r2SCAN+rVV10 gives tetragonal BiOI(001) on a rhombohedral NaYS$_{2}$(10$\bar{1}$4) substrate a work of separation of 0.352 J/m², a shortest distance across of 3.29 Å and an interface dipole of -0.304 eV. r2SCAN+rVV10 gives orthorhombic FeAl$_{6}$(111) on a trigonal MgI$_{2}$(0001) substrate (remark: this method failed a lab check: work of separation) a work of separation of 0.222 J/m². r2SCAN+rVV10 with HSE06 band edges gives a GaS/SbI$_{3}$ heterobilayer an electron barrier from the lower sheet into the upper of 0.510 eV. r2SCAN+rVV10 with HSE06 band edges gives 1L-PbI$_{2}$ supported on Au(111) (remark: this method failed a lab check: a barrier's change between two contacts, against spectra) a hole barrier of 2.32 eV. r2SCAN+rVV10 predicts that R-3 ZnSnF6(01-12) on P63mc GaN(11-20) has a work of separation of 1.66 J/m², a shortest distance across of 1.87 Å and an interface dipole of 2.77 eV. r2SCAN predicts that the (0 0 1) surface plane of GaIn$_{4}$N$_{5}$ in P2$_{1}$ has a surface energy of 1.58 J/m2. r2SCAN gives the (10$\bar{1}$1) surface plane of Ni$_{11}$Ta$_{12}$B$_{10}$ in P$\bar{6}$m2 (spin-unpolarized) a surface energy of 2.49 J/m2. r2SCAN+rVV10 with HSE06 band edges gives cubic KBr(100) on top of TiO$_{2}$(100) (P4$_{2}$/mnm) a valence offset (film less substrate) of 1.38 eV and a conduction offset (film less substrate) of 3.53 eV.